Calculated properties

When BaCd$_2$O$_3$ (P$\bar{3}$m1) is calculated with MACE-MPA-0 (machine-learned potential), the modulus of rigidity (Hill average) is 27.95 GPa, the VRH Young's modulus is 76.42 GPa, the C$_{11}$ is 140.5 GPa, the C$_{12}$ is 86.68 GPa, the C$_{13}$ is 66.27 GPa and the C$_{33}$ is 143.3 GPa. We ran r2SCAN meta-GGA on CsZnAlF$_6$ (P312) and found that its static dielectric constant is 5.2. We ran HSE06 hybrid DFT on AgCu$_2$I$_4$ (P$\bar{4}$2m) and found that its bulk elastic modulus is 20 GPa. When YPd$_2$Ge$_2$ (I4/mmm) (+1% uniaxial strain along [100]) is calculated with GAM, the electronic DOS in a window of about ±0.2 eV centered on the Fermi energy is 0.559 states/eV per atom, the strain energy per atom is 0.446 meV/atom and the σ (uniaxial, tension positive) is 0.763 GPa.